Calculated properties

L12 ScAl3 [#221], (110) face | r²SCAN | workfunction: 4.0 eV